Computed values

r2SCAN+rVV10 predicts that GaN(10-10), with one F on each top Ga and one H on each top N, after replacing 6.1 N per nm² by 3 F each (0.99 nm² cell) (remark: from a provisional projection) has an average ICOHP of the F-Ga bonds for added F coordinated to 2 Ga of -4.33 eV and an ICOBI bond index of the F–Ga bonds, averaged over added F with Ga coordination number 2 of 0.38.